r2SCAN+D3(BJ) run on ZrTiTe6 (P-1) finished: mean nearest-neighbour (NN) distance of titanium for a coordination number of 8 = 2.931 Å
r2SCAN meta-GGA run on Ti3V2Mo (Cmmm) (remark: not the ground state; doubtful) finished: mean nearest-neighbour (NN) distance of titanium for a coordination number of 8 = 2.722 Å
HSE06+D3 run on TiZrSe₆ (#2) finished: mean nearest-neighbour (NN) distance of titanium for a coordination number of 8 = 2.664 Å
r2SCAN meta-GGA run on Ru₆WTi₃Ta₂ (#71) finished: mean nearest-neighbour (NN) distance of titanium for a coordination number of 8 = 2.699 Å